Q: What does r²SCAN+rVV10 give for the ligand transfer O* + COCl2 → O-COCl* + Cl*, which hands Cl to a top Al atom (originally bonded to 3 O) on bare amorphous Al2O3 (1.11 nm² cell) (remark: one patch of a glass that a learned potential made; the ligand ends on another atom)?
A: The Cl-Al distance in the product between the atoms that were meant to bond is 3.67 Å and the bond length of the newly formed C–O bond in the product state is 1.30 Å.